Calculated properties

| formula | case | method | remark | result |
|---|---|---|---|---|
| F-43m BP with [C_P] = 2.7×10²¹ cm⁻³ (6.25% of P sites) | periodic dopants in charge state q = 0, undoped lattice parameters from r2SCAN, w/o SOC | HSE06 on r2SCAN geometries | not checked against measurements | VBM position above EF 0.575 eV; EC − EF 2.464 eV |
| magnesium-doped AlP (F-43m) with a dopant concentration of 7.6×10²⁰ atoms/cm³ (3.12% of the aluminum replaced) | periodic dopants in charge state q = 0, undoped lattice parameters from r2SCAN, w/o SOC | TASK on r2SCAN geometries | not checked against measurements | VBM position above EF 0.109 eV; EC − EF 2.566 eV |
| AlAs (F-43m) with Zn on 1.56% of the Al sites (3.4×10²⁰ cm⁻³) | periodic array of neutral dopants, at the undoped r2SCAN lattice, no spin-orbit coupling | TASK on r2SCAN geometries | not checked against measurements | VBM position above EF 0.086 eV; EC − EF 2.481 eV |
| zinc-doped AlAs (F-43m) with a dopant concentration of 6.8×10²⁰ atoms/cm³ (3.12% of the aluminum replaced) | periodic dopants in charge state q = 0, undoped lattice parameters from r2SCAN, w/o SOC | HSE06 on r2SCAN geometries | not checked against measurements | depth of the Fermi level below the VBM (pristine host, same hole density, compensating jellium) 0.153 eV |
| F-43m AlAs with [Zn_Al] = 1.4×10²¹ cm⁻³ (6.25% of Al sites) | periodic dopants in charge state q = 0, undoped lattice parameters from r2SCAN, w/o SOC | r2SCAN | not checked against measurements | rigid-band EV − EF of the undoped host at the same hole density 0.228 eV; g(EF) of the undoped host in the rigid-band model at equal hole concentration 9e+21 per eV per cm³ |
| germanium-doped BAs (F-43m) with a dopant concentration of 5.7×10²⁰ atoms/cm³ (1.56% of the arsenic replaced) | periodic dopants in charge state q = 0, undoped lattice parameters from r2SCAN, w/o SOC | LAK on r2SCAN geometries | not checked against measurements | depth of the Fermi level below the VBM (pristine host, same hole density, compensating jellium) 0.249 eV |
| calcium-doped GaSb (F-43m) with a dopant concentration of 5.5×10²⁰ atoms/cm³ (3.12% of the gallium replaced) | neutral dopant array, unrelaxed cell (undoped r2SCAN+rVV10 lattice), site symmetry 3m, SOC off | r2SCAN | not checked against measurements; another form is close in energy, and other methods may prefer it | VBM position above EF 0.220 eV; EC − EF 0.706 eV |
| F-43m BP with [Ge_P] = 1.3×10²¹ cm⁻³ (3.12% of P sites) | periodic dopants in charge state q = 0, undoped lattice parameters from r2SCAN, w/o SOC | HSE06 on r2SCAN geometries | not checked against measurements | rigid-band EV − EF of the undoped host at the same hole density 0.357 eV; g(EF) of the undoped host in the rigid-band model at equal hole concentration 5.8e+21 per eV per cm³ |
| cadmium-doped GaSb (F-43m) with a dopant concentration of 2.7×10²⁰ atoms/cm³ (1.56% of the gallium replaced) | periodically arranged neutral impurities, cell dimensions from r2SCAN+rVV10 for the undoped crystal, no spin-orbit interaction | TASK on r2SCAN geometries | not checked against measurements | VBM position above EF 0.170 eV; EC − EF 1.037 eV |
| F-43m GaP with [Be_Ga] = 1.5×10²¹ cm⁻³ (6.25% of Ga sites) | periodic dopants in charge state q = 0, undoped lattice parameters from r2SCAN, w/o SOC | r2SCAN | not checked against measurements | VBM position above EF 0.326 eV; EC − EF 2.184 eV |
| GaAlAs2 (P-4m2) at a substitutional Si doping level of 1.4×10²¹/cm³ (6.25% of As positions) | non-SOC calculation, ordered alloy host at its undoped r2SCAN lattice constants, periodic neutral impurity array | r2SCAN | not checked against measurements | depth of the Fermi level below the VBM (pristine host, same hole density, compensating jellium) 0.285 eV |
| ZnSe (F-43m) with Li on 3.12% of the Zn sites (6.9×10²⁰ cm⁻³) | periodic array of neutral dopants, at the undoped r2SCAN lattice, no spin-orbit coupling | TASK on r2SCAN geometries | not checked against measurements | depth of the Fermi level below the VBM (pristine host, same hole density, compensating jellium) 0.145 eV |